{"formula": "La4 S1 Sb1 Te2", "sg": "P2/m, no. 10", "xc": "r²SCAN+rVV10", "electronic density of states at the Fermi level N(EF) [per eV per atom]": 0.49}
{"formula": "CuGaTe2", "sg": "R3m", "xc": "r²SCAN+rVV10", "size of the Ga NMR quadrupolar coupling CQ [MHz]": 24.1, "highest ν_NQR(Ga) [MHz]": 12.0}
{"formula": "Mn1 Sb1 Sn1", "sg": "Fddd, no. 70", "xc": "r2SCAN", "net magnetization [μ_B/atom]": 1.07}
{"formula": "K1 Rb2 Se4 U1", "sg": "P2/m, no. 10", "xc": "HSE06", "theoretical band gap Eg [eV]": 1.68}
{"formula": "Ca1 Pd2 Pt7 Sr2", "sg": "R-3m, no. 166", "xc": "r2SCAN", "volume [Å^3/atom]": 19.0}
{"formula": "Ag4Br3Cl", "sg": "Pmmn", "xc": "r²SCAN+rVV10", "hole effective mass along a [m_e]": 0.40, "c-axis hole effective mass [m_e]": 3.6, "effective hole mass parallel to b [m_e]": 5.9}
{"formula": "C2 F4 O4 P4 S4", "sg": "P2/c, no. 13", "xc": "r²SCAN + spin-orbit coupling", "spin splitting of the valence band [meV]": 0.00, "valence-band linear Rashba/Dresselhaus spin-splitting coefficient [eV Å]": 0.00, "SOC-induced conduction-band spin splitting [meV]": 0.00, "conduction band spin splitting parameter αc [eV Å]": 0.00}
{"formula": "Ti3CrRh2", "sg": "P4/mmm", "xc": "r2SCAN", "Drude plasma frequency [eV]": 3.83, "Fermi-surface rms average of vF [×10⁵ m/s]": 3.60, "product of electrical resistivity ρ and carrier mean free path λ [×10⁻¹⁶ Ω m²]": 12.8, "ωp,min [eV]": 2.69, "Drude plasma energy (maximum over directions) [eV]": 4.28, "ρλ along the most favorable axis [×10⁻¹⁶ Ω m²]": 10.4}
{"formula": "La8AgSn2", "sg": "C2/m", "xc": "r2SCAN", "worst-axis ρ0λ [×10⁻¹⁶ Ω m²]": 45.7}
{"formula": "Cu2 Mg1 Pt3", "sg": "Cmmm, no. 65", "xc": "r2SCAN", "5d orbital population per Pt atom (occupied states)": 9.2, "occupied Pt 5d band center relative to the Fermi level [eV]": -2.99, "3d orbital population per Cu atom (occupied states)": 9.7, "occupied Cu 3d band center relative to the Fermi level [eV]": -2.33}
{"formula": "Co3 Ir1", "sg": "P-6m2, no. 187", "xc": "r2SCAN", "orbital-resolved DOS at EF for Co 3d (eV⁻¹ per Co atom)": 0.74, "orbital-resolved DOS at EF for Ir 5d (eV⁻¹ per Ir atom)": 0.72}
{"formula": "Ca(IO3)2·H2O", "sg": "P2_1/c, no. 14", "xc": "r2SCAN", "formation enthalpy [eV/atom]": -1.10, "expt.": "formation enthalpy -309.1 kcal/mol for Ca(IO3)2(H2O)1, or -1.117 eV/atom (298 K)"}